First-principles data

Formula  System  Functional  Remark  Result
single oxygen vacancy with an added NH unit near the amorphous SiO2/amorphous InGaZnO4 heterointerface  1.6 Å into the amorphous SiO2 from interface 1  HSE06  one site in one model; the passivant doesn't stay bonded at the defect  net spin moment (charge state +1) 1 μB; largest Hirshfeld spin of one atom, on N (charge state +1) 0.71 μB
oxygen-vacancy–hydrogen complex near the interface of an amorphous La2O3 film on amorphous SiO2  0.5 Å into the amorphous La2O3 from interface 1  HSE06  one site in one model  net spin moment (charge state +1) 0.00 μB; length of the H atom's shortest bond, to Si (charge state +1) 1.486 Å; intrinsic atomic orbital (IAO) charge of the H atom (charge state +1) -0.23 e
interstitial O near the interface of HfO2 on GaN(0001)  0.5 Å into the GaN from interface 1, the Ga face, (0001), of GaN against HfO2, bonded to 4 Ga at charge +1, bonded to 1 Ga + 1 Hf + 1 N at charge 0  HSE06  one site in one model; the defect moves or rebonds away from this site; its depth differs with its charge  net spin moment (charge state +1) 1 μB; length of the O atom's shortest bond, to Ga (charge state +1) 1.977 Å; intrinsic atomic orbital (IAO) charge of the O atom (charge state +1) -0.71 e; largest Hirshfeld spin of one atom, on N (charge state +1) 0.61 μB
one B atom on free-standing monolayer 1H-MoS2 with O in place of one S of the upper face  at the transition state for passing through  rev-vdW-DF2 on r2SCAN+rVV10 geometries  bonds of the sheet break open  net spin moment 1 μB